Computed values

| compound | space group | case | functional | result |
|---|---|---|---|---|
| triclinic Sn3Ge6Si14P | P1 | large pair separation | r²SCAN | cell length a 10.52 angstrom; b 10.53 angstrom; cell parameter along the c axis 11.27 angstrom; minimum P–P separation 4.498 angstrom |
| orthorhombic Nb2W2Mo | Fmm2 | (010) slab, 9.0-Å-thick slab | GGA-PBEsol | electron work function 4.69 eV |
| trigonal ordered Ga1.5Al1.5N2P | P3m1 | - | r2SCAN+D3(BJ)-ATM | density of states within about 0.4 eV of the Fermi energy 0.041 states/eV per atom |
| LaNi3Zn2 | - | slab model of the (110) surface, roughly 12 angstroms thick, using the ordered phase's crystallographic axes, outermost nickel atoms replaced by platinum | HSE06 | electron work function 3.84 eV |